Computed values

According to HSE06, RhAgAuZn$_{3}$ (I4/mmm) has a density of states within about 0.4 eV of the Fermi level of 0.207 states/eV per atom, a shear modulus (Hill average) of 45.92 GPa, a Young's modulus (Hill average) of 122.2 GPa, a highest zone-centre vibration of the computed cell of 240.2 cm⁻¹, a Poisson's ratio (Hill average) of 0.331 and a longitudinal speed of sound in a polycrystal of 4.048 km/s. According to HSE06, Hf substituting for Ti in Ti2NbTa2C5 (R-3m) (1 in 8) has a density of states within about 0.4 eV of the Fermi level of 0.234 states/eV per atom. At the HSE06 level, a (10-10)-oriented V$_{3}$W$_{3}$Ge$_{2}$ surface (R32) (7.9-Å-thick slab) shows a density of states within about 0.2 eV of the Fermi level of 0.414 states/eV per atom. At the N12 level, a (100)-oriented BaMgAg surface (I4/mmm) (7.1-Å-thick slab) shows a work function of 2.52 eV. At the LDA level, the (110) surface of Y2ZnIn (Fm-3m) (7.7 Å film) (remark: doubtful) shows a density of states within about 0.2 eV of the Fermi level of 0.903 states/eV per atom. At the r2SCAN level, Ti$_{3}$Pt$_{2}$Ga (P4/mmm) shows a lattice constant a of 2.809 Å and a lattice constant c of 11.65 Å. According to vdW-DF3-opt2, Ga$_{Zn}$ in ZnInSn (F-43m) (1/8 substitution) (remark: doubtful: it includes the strain energy of another functional's geometry) has a substitution energy of 0.08 eV. At the r2SCAN level, Se$_{Pb}$ (site 1 of 2) in red lead (Pb$_{3}$O$_{4}$) (Pbam) (1/12 substitution) shows a substitution energy of 1.45 eV. At the r2SCAN level, K$_{2}$NbCl$_{2}$Br$_{4}$ (C2/m) shows a density of states within about 0.2 eV of the Fermi level of 1.050 states/eV per atom. According to r2SCAN+D4, Cu$_{Mg}$ (site 2 of 2) in ordered Mg$_{0.75}$Cd$_{0.125}$Zn$_{0.125}$O (Cmmm) (1/12 substitution) has a net spin moment of the cell of 1 μB and a largest spin moment on one atom of 0.668 μB. At the HISS level, Na$_{2}$TaVSe$_{4}$ (P-6m2) (remark: doubtful: the gap is so narrow that the bands may be crossed or inverted) shows a calculated band gap of 0.08 eV. According to HSE06, the (110) surface of half-Heusler LuPtSb (F-43m) (13.7 Å film) (remark: doubtful: it includes the strain energy of another functional's geometry) has a surface energy of 1.30 J/m2. At the r2SCAN level, a (110)-oriented HfCrRuAl surface (F-43m) (11.0-Å-thick slab) shows a surface energy of 2.42 J/m2. At the RPA@r2SCAN level, TaNbMo2C4 (Cm) shows an energy of mixing from Ta3NbC4 and NbMo3C4 in the Fmm2 structure of -0.682 meV/atom. According to PBEsol, a (11-20)-oriented Ba$_{2}$BiI surface (R-3m) (12.6-Å-thick slab) has a surface energy of 0.50 J/m2. At the HSEsol level, HfNb$_{3}$In$_{2}$ (P1) shows a calculated band gap of 0.00 eV.